DFT results

Pd2Si [P-62m], dissolved Nb, rich limits set by the pure elements or spontaneous vacancies, ignoring other compounds by PBEsol on r²SCAN geometries (remark: the same calculation in r2SCAN missed its lab check) -> equilibrium activation energy of diffusion by Pd vacancies, from its most stable site (Pd-rich) 4.45 eV, equilibrium activation energy of diffusion by Pd vacancies, from its most stable site (Si-rich) 2.32 eV